formula & method & energy relative to the initial configuration [eV] \\
\hline
Si with 1 As and 2 Ga added and 1 host atom(s) removed (configuration 879892) & PBEsol & -0.44 \\
HfO2: monoclinic HfO2 with 1 Si added, and 1 Hf and 2 O removed, in charge state +2, structure e65bf1 & r2SCAN & -0.66 \\